KNiPO₄ (potassium nickel phosphate) in No. 33 by r2SCAN+U => spontaneous polarization Ps 18.5 μC cm⁻², upper-bound estimate of the polarization reversal barrier Eb 79.1 meV/atom, upper bound on the polar well depth 31.3 meV/atom, upper bound on the ideal switching field 150 MV/cm, energy difference ΔE (non-polar reference minus polar structure) 31.3 meV/atom
Zn₃CrN₄ in No. 31 by DFT (r2SCAN) => spontaneous polarization Ps 144 μC cm⁻², upper-bound estimate of the polarization reversal barrier Eb 259 meV/atom, upper bound on the polar well depth 259 meV/atom, upper bound on the ideal switching field 42.0 MV/cm, energy difference ΔE (non-polar reference minus polar structure) 259 meV/atom
CeSiBO5 in P31 by r2SCAN+U => spontaneous polarization Ps 4.4 μC cm⁻², upper-bound estimate of the polarization reversal barrier Eb 2.7 meV/atom
CdZnSe2 in P3m1 by r2SCAN+rVV10 => spontaneous polarization Ps 55.9 μC cm⁻², upper-bound estimate of the polarization reversal barrier Eb 174 meV/atom, upper bound on the polar well depth 174 meV/atom, upper bound on the ideal switching field 39.1 MV/cm, energy difference ΔE (non-polar reference minus polar structure) 174 meV/atom
BaAg₂Nb₂O₇ in No. 44 by DFT (r2SCAN) => spontaneous polarization Ps 35.0 μC cm⁻², upper-bound estimate of the polarization reversal barrier Eb 10.5 meV/atom, upper bound on the polar well depth 7.5 meV/atom, upper bound on the ideal switching field 11.9 MV/cm, energy difference ΔE (non-polar reference minus polar structure) 7.5 meV/atom
Al₂SnO₄ in No. 40 by DFT (r2SCAN) => spontaneous polarization Ps 98.4 μC cm⁻², upper-bound estimate of the polarization reversal barrier Eb 163 meV/atom, upper bound on the polar well depth 132 meV/atom, upper bound on the ideal switching field 67.6 MV/cm, energy difference ΔE (non-polar reference minus polar structure) 132 meV/atom
AgFe(SeO₃)₂ in No. 33 by r2SCAN+U => spontaneous polarization Ps 1.1 μC cm⁻², upper-bound estimate of the polarization reversal barrier Eb 4.4 meV/atom, upper bound on the polar well depth 4.4 meV/atom, upper bound on the ideal switching field 73.2 MV/cm, energy difference ΔE (non-polar reference minus polar structure) 4.4 meV/atom
Na3VO3S in R3c by DFT (r2SCAN) => spontaneous polarization Ps 38.3 μC cm⁻², upper-bound estimate of the polarization reversal barrier Eb 147 meV/atom, upper bound on the polar well depth 147 meV/atom, upper bound on the ideal switching field 95.1 MV/cm, energy difference ΔE (non-polar reference minus polar structure) 147 meV/atom
Ba₂ScAlS₅ in No. 36 by r2SCAN+rVV10 => spontaneous polarization Ps 31.3 μC cm⁻², upper-bound estimate of the polarization reversal barrier Eb 178 meV/atom, upper bound on the polar well depth 170 meV/atom, upper bound on the ideal switching field 91.0 MV/cm, energy difference ΔE (non-polar reference minus polar structure) 170 meV/atom
KLaSiSe₄ in No. 4 by r2SCAN+rVV10 => spontaneous polarization Ps 7.1 μC cm⁻², upper-bound estimate of the polarization reversal barrier Eb 2.0 meV/atom, upper bound on the polar well depth 2.0 meV/atom, upper bound on the ideal switching field 2.5 MV/cm, energy difference ΔE (non-polar reference minus polar structure) 2.0 meV/atom
MgHgS₂ in No. 26 by DFT (r2SCAN) => spontaneous polarization Ps 54.9 μC cm⁻², upper-bound estimate of the polarization reversal barrier Eb 97.0 meV/atom, upper bound on the polar well depth 97.0 meV/atom, upper bound on the ideal switching field 22.5 MV/cm, energy difference ΔE (non-polar reference minus polar structure) 97.0 meV/atom
La₂AgGaS₅ in No. 36 by DFT (r2SCAN) => spontaneous polarization Ps 41.8 μC cm⁻², upper-bound estimate of the polarization reversal barrier Eb 66.9 meV/atom, upper bound on the polar well depth 18.9 meV/atom, upper bound on the ideal switching field 38.8 MV/cm, energy difference ΔE (non-polar reference minus polar structure) 18.9 meV/atom